Simulation summary

Q: What does G0W0@HSE06 (with r2SCAN's spin-orbit coupling added) give for α-tin monosulfide in Pnma, orthorhombic (start: HSE06)?
A: The least direct gap by G0W0 from HSE06 with spin-orbit coupling is 1.73 eV and the excess of the least direct gap over the band gap by G0W0 from HSE06 with spin-orbit coupling is 0.32 eV.

Task: estimate the G0W0@HSE06 (with r2SCAN's spin-orbit coupling added) result for PbZrO4 in I41/a (start: HSE06).
Answer: least direct gap by G0W0 from HSE06 with spin-orbit coupling 3.49 eV and excess of the least direct gap over the band gap by G0W0 from HSE06 with spin-orbit coupling 0.00 eV